DFT results

HSE06 on r²SCAN geometries run on Ga-Zn-O in the amorphous phase (Ga:Zn at. ratio 2:1), O atom (bonded to 1 Ga and 2 Zn at 1.81 to 2.04 Å), quenched sample no. 7, free of defects (remark: such values missed their lab check; a learned potential made the glass; the sign means little, as η is near 1) finished: ¹⁷O C_Q = 3.49 MHz
r²SCAN run on In-Ga-O in the amorphous phase (In:Ga at. ratio 3:1), O atom (bonded to 3 In; 1.71 Å from the defect) at an O vacancy holding two H (charge +2; as one H on metal and a hydroxyl; the missing O was bonded to 3 In and 1 Ga; nearest metals Ga at 2.0 Å, In at 2.1 Å, In at 2.2 Å, In at 2.4 Å and In at 3.6 Å) (remark: such values missed their lab check; a learned potential made the glass) finished: ¹⁷O C_Q = 4.08 MHz, quadrupole asymmetry parameter η = 0.59
HSE06 on r²SCAN geometries run on In-Ga-O in the amorphous phase (In:Ga at. ratio 2:1), O atom (bonded to 3 In and 1 Ga; to 2 In and 1 Ga without the defect; 3.69 Å from the defect) at interstitial H (charge +1; as a hydroxyl; nearest metals In at 2.6 Å, In at 2.8 Å, In at 2.8 Å, Ga at 3.3 Å and In at 3.6 Å) (remark: such values missed their lab check; a learned potential made the glass) finished: ¹⁷O C_Q = 3.01 MHz
LAK on r²SCAN geometries run on amorphous In-Ga-Zn oxide (In:Ga:Zn = 5:1:3), O atom (bonded to 4 In; 3.47 Å from the defect) at an O vacancy (charge +2; the missing O was bonded to 2 In and 2 Zn; nearest metals Zn at 1.8 Å, Zn at 2.0 Å, In at 2.4 Å, In at 2.4 Å and Ga at 3.1 Å) (remark: such values missed their lab check; a learned potential made the glass; includes a lasting rearrangement of the glass) finished: ¹⁷O C_Q = -3.56 MHz
HSE06 on r²SCAN geometries run on amorphous In-Ga-Zn oxide (In:Ga:Zn = 3:1:2), O atom (bonded to 3 In and 1 Zn; 3.64 Å from the defect) at an O vacancy (charge +2; the missing O was bonded to 1 In, 1 Ga and 1 Zn; nearest metals Zn at 1.8 Å, Ga at 2.0 Å, In at 2.6 Å, In at 3.3 Å and In at 3.4 Å) (remark: such values missed their lab check; a learned potential made the glass; the structure isn't a minimum in HSE06) finished: ¹⁷O C_Q = 1.92 MHz
HSE06 on r²SCAN geometries run on amorphous In-Ga oxide (In:Ga = 1:1), O atom (bonded to 3 Ga; 3.22 Å from the defect) at an O vacancy (charge +2; the missing O was bonded to 2 In and 1 Ga; nearest metals In at 2.1 Å, In at 2.7 Å, Ga at 3.0 Å, Ga at 3.0 Å and Ga at 3.2 Å) (remark: such values missed their lab check; a learned potential made the glass; includes a lasting rearrangement of the glass) finished: ¹⁷O C_Q = 6.43 MHz
r²SCAN run on amorphous In-Ga-Zn-O (In:Ga:Zn = 1:2:1), O atom (bonded to 2 Ga and 1 Zn; 2.60 Å from the defect) at interstitial H (charge -1; as H on metal; nearest metals Ga at 1.5 Å, Zn at 2.3 Å, Ga at 3.1 Å, Ga at 3.2 Å and Ga at 3.2 Å) (remark: such values missed their lab check; a learned potential made the glass; usually not the lowest form at this charge) finished: ¹⁷O C_Q = 4.67 MHz, quadrupole asymmetry parameter η = 0.59
HSE06 on r²SCAN geometries run on In-Ga-O in the amorphous phase (In:Ga at. ratio 1:2), O atom (bonded to 3 Ga; 3.79 Å from the defect) at an O vacancy holding one H (charge +1; as H on metal; the missing O was bonded to 3 Ga; nearest metals Ga at 1.6 Å, Ga at 2.8 Å, Ga at 2.9 Å, In at 3.1 Å and Ga at 3.5 Å) (remark: such values missed their lab check; a learned potential made the glass) finished: ¹⁷O C_Q = 6.14 MHz
LAK on r²SCAN geometries run on amorphous In-Ga-Zn oxide (In:Ga:Zn = 1:4:1), O atom (bonded to 1 In and 2 Ga; 3.76 Å from the defect) at an O vacancy (charge +2; the missing O was bonded to 1 In and 2 Ga; nearest metals In at 1.8 Å, Ga at 2.2 Å, Ga at 2.5 Å, In at 3.2 Å and Ga at 3.5 Å) (remark: such values missed their lab check; a learned potential made the glass; includes a lasting rearrangement of the glass) finished: ¹⁷O C_Q = 5.72 MHz
HSE06 on r²SCAN geometries run on amorphous In-Ga-Zn-O (In:Ga:Zn = 2:1:2), O atom (bonded to 1 Ga and 2 Zn; 3.50 Å from the defect) at an O vacancy (charge +2; the missing O was bonded to 2 In and 1 Zn; nearest metals In at 2.2 Å, In at 2.3 Å, Zn at 2.5 Å, Zn at 2.9 Å and Ga at 3.5 Å) (remark: such values missed their lab check; a learned potential made the glass) finished: ¹⁷O C_Q = 4.34 MHz
r²SCAN run on amorphous In-Ga-Zn-O (In:Ga:Zn = 4:1:1), O atom (bonded to 3 In and 1 Zn; 3.38 Å from the defect) at interstitial H (charge -1; as H on metal; nearest metals Ga at 1.6 Å, In at 2.0 Å, In at 3.1 Å, In at 3.3 Å and In at 3.4 Å) (remark: such values missed their lab check; a learned potential made the glass; usually not the lowest form at this charge; includes a lasting rearrangement of the glass) finished: ¹⁷O C_Q = -2.38 MHz, quadrupole asymmetry parameter η = 0.22
LAK on r²SCAN geometries run on amorphous In-Zn oxide (In:Zn = 2:1), O atom (bonded to 1 In and 2 Zn; 2.92 Å from the defect) at interstitial H (charge +1; as a hydroxyl; nearest metals Zn at 2.5 Å, In at 2.6 Å, In at 2.6 Å, Zn at 2.7 Å and In at 2.8 Å) (remark: such values missed their lab check; a learned potential made the glass) finished: ¹⁷O C_Q = 3.68 MHz
HSE06 on r²SCAN geometries run on amorphous In-Ga-Zn oxide (In:Ga:Zn = 2:2:1), O atom (bonded to 1 In, 1 Ga and 1 Zn; to 1 In and 2 Ga without the defect; 3.69 Å from the defect) at interstitial H (charge +1; as a hydroxyl; nearest metals In at 2.7 Å, Zn at 2.9 Å, In at 3.0 Å, Zn at 3.0 Å and In at 3.0 Å) (remark: such values missed their lab check; a learned potential made the glass; includes a lasting rearrangement of the glass) finished: ¹⁷O C_Q = 5.06 MHz
r²SCAN run on Ga-Zn-O in the amorphous phase (Ga:Zn at. ratio 1:1), O atom (bonded to 2 Ga and 1 Zn at 1.82 to 2.04 Å), quenched sample no. 7, free of defects (remark: such values missed their lab check; a learned potential made the glass; the sign means little, as η is near 1) finished: ¹⁷O C_Q = 5.63 MHz, quadrupole asymmetry parameter η = 0.93
HSE06 on r²SCAN geometries run on amorphous In-Ga-Zn-O (In:Ga:Zn = 2:1:3), O atom (bonded to 1 Ga and 3 Zn; 3.18 Å from the defect) at an O vacancy (charge +2; the missing O was bonded to 3 In and 1 Zn; nearest metals In at 2.3 Å, In at 2.3 Å, In at 2.4 Å, Zn at 2.8 Å and Zn at 3.3 Å) (remark: such values missed their lab check; a learned potential made the glass) finished: ¹⁷O C_Q = 2.99 MHz
LAK on r²SCAN geometries run on Ga-Zn-O in the amorphous phase (Ga:Zn at. ratio 1:5), O atom (bonded to 1 Ga and 3 Zn; 3.88 Å from the defect) at interstitial H (charge -1; as a hydroxyl; nearest metals Zn at 2.3 Å, Zn at 2.4 Å, Zn at 2.5 Å, Ga at 2.5 Å and Zn at 2.7 Å) (remark: such values missed their lab check; a learned potential made the glass; metals trap two of the electrons, and in HSE06 such forms are almost never as stable as charge +1; includes a lasting rearrangement of the glass) finished: ¹⁷O C_Q = -1.49 MHz
r²SCAN run on glassy In2O3, O atom (bonded to 4 In; 3.51 Å from the defect) at an O vacancy holding two H (charge +2; as one H on metal and a hydroxyl; the missing O was bonded to 3 In; nearest metals In at 2.2 Å, In at 2.3 Å, In at 2.4 Å, In at 3.2 Å and In at 3.2 Å) (remark: such values missed their lab check; a learned potential made the glass) finished: ¹⁷O C_Q = -2.67 MHz, quadrupole asymmetry parameter η = 0.72
HSE06 on r²SCAN geometries run on low-density amorphous InGaZnO4 (5.24 g/cm³), O atom (bonded to 2 In and 1 Ga; 3.48 Å from the defect) at interstitial H (charge -1; as a hydroxyl; nearest metals Zn at 2.6 Å, In at 2.7 Å, Ga at 3.4 Å, Ga at 3.5 Å and Zn at 3.6 Å) (remark: such values missed their lab check; a learned potential made the glass; metals trap two of the electrons, and in HSE06 such forms are almost never as stable as charge +1; includes a lasting rearrangement of the glass) finished: ¹⁷O C_Q = 3.97 MHz
r²SCAN run on amorphous In-Ga oxide (In:Ga = 1:5), O atom (bonded to 1 In and 2 Ga at 1.82 to 2.16 Å), defect-free, quenched sample 7 (remark: such values missed their lab check; a learned potential made the glass) finished: ¹⁷O C_Q = 5.74 MHz, quadrupole asymmetry parameter η = 0.28
r²SCAN run on Ga-Zn-O in the amorphous phase (Ga:Zn at. ratio 5:1), O atom (bonded to 2 Ga and 1 Zn at 1.84 to 2.02 Å), quenched sample no. 6, free of defects (remark: such values missed their lab check; a learned potential made the glass) finished: ¹⁷O C_Q = 5.45 MHz, quadrupole asymmetry parameter η = 0.80
HSE06 on r²SCAN geometries run on In-Zn-O in the amorphous phase (In:Zn at. ratio 1:3), O atom (bonded to 1 In and 3 Zn; to 1 In and 4 Zn without the defect; 3.80 Å from the defect) at an O vacancy with one H 4.1 Å away (charge -1; as H on metal; the missing O was bonded to 1 In and 3 Zn; the metals nearest to the vacant site are In at 1.4 Å, Zn at 1.8 Å, Zn at 2.1 Å, Zn at 2.7 Å and Zn at 3.3 Å) (remark: such values missed their lab check; a learned potential made the glass; it may ionize in a larger cell; metals trap two of the electrons, and in HSE06 such forms are almost never as stable as charge +1) finished: ¹⁷O C_Q = 2.44 MHz
HSE06 on r²SCAN geometries run on In-Zn-O in the amorphous phase (In:Zn at. ratio 1:1), O atom (bonded to 3 In at 2.01 to 2.10 Å), quenched sample no. 7, free of defects (remark: such values missed their lab check; a learned potential made the glass) finished: ¹⁷O C_Q = 6.09 MHz
HSE06 on r²SCAN geometries run on amorphous In-Ga-Zn oxide (In:Ga:Zn = 3:2:1), O atom (bonded to 1 In, 1 Ga and 1 Zn; 3.28 Å from the defect) at an O vacancy holding two H (charge +2; as one H on metal and a hydroxyl; the missing O was bonded to 1 In, 1 Ga and 1 Zn; nearest metals Zn at 1.9 Å, Ga at 1.9 Å, In at 2.3 Å, Ga at 3.3 Å and In at 3.7 Å) (remark: such values missed their lab check; a learned potential made the glass) finished: ¹⁷O C_Q = -3.70 MHz
HSE06 on r²SCAN geometries run on amorphous In-Ga-Zn-O (In:Ga:Zn = 4:2:3), O atom (bonded to 3 In; 3.26 Å from the defect) at interstitial H (charge +1; as a hydroxyl; nearest metals In at 2.6 Å, In at 2.7 Å, In at 2.8 Å, In at 2.9 Å and Ga at 3.1 Å) (remark: such values missed their lab check; a learned potential made the glass) finished: ¹⁷O C_Q = 6.00 MHz
LAK on r²SCAN geometries run on amorphous In-Ga-Zn-O (In:Ga:Zn = 1:1:2), O atom (bonded to 1 In and 2 Ga; 3.48 Å from the defect) at an O vacancy (charge 0; the missing O was bonded to 2 Ga and 1 Zn; nearest metals Zn at 1.5 Å, Ga at 1.8 Å, Ga at 2.1 Å, Zn at 3.1 Å and Zn at 3.3 Å) (remark: such values missed their lab check; a learned potential made the glass; includes a lasting rearrangement of the glass) finished: ¹⁷O C_Q = 5.10 MHz
HSE06 on r²SCAN geometries run on glassy Ga2O3, O atom (bonded to 3 Ga; 3.49 Å from the defect) at interstitial H (charge +1; as a hydroxyl; nearest metals Ga at 2.4 Å, Ga at 2.5 Å, Ga at 2.8 Å, Ga at 3.0 Å and Ga at 3.1 Å) (remark: such values missed their lab check; a learned potential made the glass; includes a lasting rearrangement of the glass) finished: ¹⁷O C_Q = 4.60 MHz
r²SCAN run on amorphous In-Ga-Zn-O (In:Ga:Zn = 3:1:1), O atom (bonded to 3 In; to 4 In without the defect; 1.82 Å from the defect) at interstitial H (charge -1; as a hydroxyl; nearest metals In at 2.7 Å, In at 2.7 Å, In at 2.7 Å, In at 2.8 Å and Ga at 3.1 Å) (remark: such values missed their lab check; a learned potential made the glass; metals trap two of the electrons, and in HSE06 such forms are almost never as stable as charge +1; includes a lasting rearrangement of the glass) finished: ¹⁷O C_Q = -2.73 MHz, quadrupole asymmetry parameter η = 0.74
HSE06 on r²SCAN geometries run on amorphous In-Ga-Zn-O (In:Ga:Zn = 1:1:4), O atom (bonded to 1 Ga and 3 Zn; 3.86 Å from the defect) at an O vacancy holding two H (charge +2; as one H on metal and a hydroxyl; the missing O was bonded to 1 In, 1 Ga and 2 Zn; nearest metals Ga at 1.9 Å, Zn at 2.0 Å, In at 2.6 Å, Ga at 3.3 Å and Zn at 3.5 Å) (remark: such values missed their lab check; a learned potential made the glass; the structure isn't a minimum in HSE06; the sign means little, as η is near 1) finished: ¹⁷O C_Q = 1.49 MHz
r²SCAN run on In-Zn-O in the amorphous phase (In:Zn at. ratio 5:1), O atom (bonded to 3 In and 1 Zn at 2.07 to 2.23 Å), quenched sample no. 4, free of defects (remark: such values missed their lab check; a learned potential made the glass) finished: ¹⁷O C_Q = 1.19 MHz, quadrupole asymmetry parameter η = 0.50
r²SCAN run on amorphous In-Ga-Zn-O (In:Ga:Zn = 10:1:1), O atom (bonded to 2 In and 1 Zn at 1.91 to 2.14 Å), quenched sample no. 6, free of defects (remark: such values missed their lab check; a learned potential made the glass) finished: ¹⁷O C_Q = -2.86 MHz, quadrupole asymmetry parameter η = 0.63
HSE06 on r²SCAN geometries run on amorphous In-Ga-Zn-O (In:Ga:Zn = 5:1:6), O atom (bonded to 2 In and 2 Zn; 2.70 Å from the defect) at interstitial H (charge -1; as H on metal; nearest metals Zn at 1.6 Å, Zn at 1.7 Å, In at 3.1 Å, In at 3.4 Å and Zn at 3.4 Å) (remark: such values missed their lab check; a learned potential made the glass; usually not the lowest form at this charge; includes a lasting rearrangement of the glass) finished: ¹⁷O C_Q = 4.81 MHz
HSE06 on r²SCAN geometries run on In-Zn-O in the amorphous phase (In:Zn at. ratio 1:5), O atom (bonded to 2 In and 2 Zn at 2.03 to 2.31 Å), quenched sample no. 6, free of defects (remark: such values missed their lab check; a learned potential made the glass) finished: ¹⁷O C_Q = -2.73 MHz